Calculated properties

Compound	Space group	Functional	Formation energy [eV per atom]
Tl2MgH4	I4/mmm	AM05	0.2